formula, space group, case, functional, remark, result
H-passivated Si(001)-2×1, -, "band of the twist of BH2 bonded to two Si (one mode per cell) at the reacting site after the step BH3(g) + H* → BH2* + H2(g) (at a surface Si atom), 2.4 nm² cell", rev-vdW-DF2, the product may have lower forms, harmonic vibrational wavenumber ν̃ 661 cm^-1
the reaction HF* → F* + H* on Al/Ni-terminated NiAl(110), -, -, rev-vdW-DF2, not checked against measurements, reaction energy with each species adsorbed separately -1.07 eV
amorphous In-Ga-Zn-O (In:Ga:Zn = 3:1:1), -, "O atom (bonded to 3 In and 1 Ga at 1.90 to 2.36 Å), defect-free, quenched sample 4", DFT-r2SCAN, such values missed their lab check; a learned potential made the glass, C_Q(¹⁷O) -2.10 MHz; quadrupole asymmetry parameter η 0.69
first transition state in the aqueous cleavage of the Ge-Cl bond of Ge(OH)3-Cl by F⁻, -, "3 further explicit waters, etchant at 1 mol/L, associative path; at this point: Ge-F forms", ωB97M-V/SMD//B3LYP-D4, -, "Ge–Cl(leaving group) Wiberg bond index 0.76; IAO atomic charge at the Ge centre 1.60 e; partial charge on the leaving chlorine from intrinsic atomic orbital analysis -0.42 e; WBI(Ge–F, forming) 0.14"
an isolated pair of neutral Fe and Co atoms, -, "lowest electronic state found, spin-unrestricted", scalar-relativistic LDA, unlike r2SCAN's, 2M_S at R = 1.3 Å 1; 2M_S at R = 1.4 Å 3; 2M_S at R = 2 Å 5
tetragonal BaRhGe3, "I4mm, tetragonal", r2SCAN structure, r²SCAN + spin-orbit coupling, -, "ρ₀λ product along a (constant mean free path approximation) 22.5 ×10⁻¹⁶ Ω m²; resistivity–mean free path product for transport along c, constant-λ approximation 16.7 ×10⁻¹⁶ Ω m²; constant-mean-free-path ρλ (harmonic mean over the three principal axes) 20.2 ×10⁻¹⁶ Ω m²"
dissociation of adsorbed COH into CO* and H* on Si-terminated t-MoSi2(112) (tetragonal), -, -, harmonic transition-state theory on r²SCAN+rVV10//rev-vdW-DF2, the same calculation in rev-vdW-DF2 missed its lab check on barriers, decadic logarithm of the forward rate coefficient in s⁻¹ at 200 °C 3.8; decadic logarithm of the forward rate coefficient in s⁻¹ at 300 °C 5.4; decadic logarithm of the forward rate coefficient in s⁻¹ at 400 °C 6.5; log10 of the reverse reaction rate per site in s⁻¹ at unit coverages and 300 °C 1.2
reaction in which aqueous H2O2 oxidizes the silicon–silicon bond of the Si(GeH3)2(OH)-SiH3 cluster model for SiGe, -, "3 further explicit waters, etchant at 1 mol/L, multistep oxidation", r²SCAN-D4/SMD//B3LYP-D4, this method missed its lab check; the change with temperature is unreliable, log10(k_Eyring/s⁻¹) per bond at 80 °C with 1 mol/L etchant 1.7
C-type scandium oxide, -, hydrogen at an interstitial site, DFT-HSE06, -, distance between H and its nearest neighbor O in the +1 charge state 1.00 angstrom; distance between H and its nearest neighbor Sc in the -1 charge state 2.10 angstrom
otherwise H-passivated Ge(110) surface, -, "reaction SiH3* + H* → SiH2* + H2(g) (elimination from an adsorbed fragment; the group's H leaves with the other site's H) at two bonded surface atoms (Ge-SiH3 and Ge-H), 1.36 nm² cell", r²SCAN+rVV10, -, d(H–H) at the TS (bond formed) 0.83 angstrom; TS bond length of the Si–H bond that is cleaved 2.06 angstrom; TS bond length of the Ge–H bond that is cleaved 2.21 angstrom; lower bound on the imaginary frequency of the transition state 313 cm^-1
polar orthorhombic (Pca21) HfO2 with Sr on 3.12% of the cation sites and compensating vacancies on 1.56% of the O sites, -, "clamped to the polar phase's (001) plane at +1% biaxial strain, in its own lowest orientation, one quasi-random Hf31SrO63 cell", DFT-r2SCAN, not checked against measurements, total energy difference with respect to the Pca2_1 ferroelectric film -5.7 meV per formula unit
monoclinic IGZO, "P2/m, monoclinic", "hafnium-for-indium substitution next to a gallium monovacancy, Ga and Zn ordered in rows, charge -1, spin 1/2, on the In site with 6 O at a mean 2.19 Å, about C1 symmetry, nucleus: O with 2 Ga at 1.89 to 1.91 Å and 1 Zn at 2.00 Å, 2.59 Å from the atom with the most spin", PBEsol on HSE06 geometries, -, ¹⁷O isotropic hyperfine coupling constant -3.09 MHz; b(¹⁷O) in A∥ = a + 2b -9.71 MHz; nuclear quadrupole coupling constant of ¹⁷O 4.44 MHz; Voronoi spin population of the atom 0.057 electrons